Crystal & Case & Functional & Remark & Bond-averaged H-N ICOHP for added H atoms with N coordination number 1 [eV] & avg. H-N bond order from ICOBI, added H on 1 N \\
\hline
initially clean AlN(10$\bar{1}$0) with 4.3 adsorbed HCl molecules per nm² & 0.93 nm² slab cell & r2SCAN+rVV10 & from a provisional projection & -8.53 & 0.82 \\
GaN(0001) after 3.8 HCl per nm² adsorb on a surface having three Ga–OH and one Ga–H$_2$O per four top-layer Ga atoms & 1.05 nm² slab cell & r2SCAN+rVV10 & a rebuilt layer, which a real surface needn't reach; from a provisional projection; the polar slab has an unscreened field; the starting surface has a lower form & -9.50 & 0.83 \\